DFT results

- Cu3WO6 in Ia-3: r2SCAN+U rigidity modulus 72 GPa, modulus of elasticity in tension 190 GPa
- Mg-Ta-W-Au compound Mg4Ta2WAu5 in P4/mmm: DFT-PBEsol rigidity modulus 51 GPa, modulus of elasticity in tension 134 GPa
- bismuth indium sulfide Bi4InS7 in Cm: r2SCAN+rVV10 rigidity modulus 13 GPa, modulus of elasticity in tension 34 GPa
- Dy2Pt2Pb in P4/mbm: DFT-r2SCAN rigidity modulus 39 GPa, modulus of elasticity in tension 105 GPa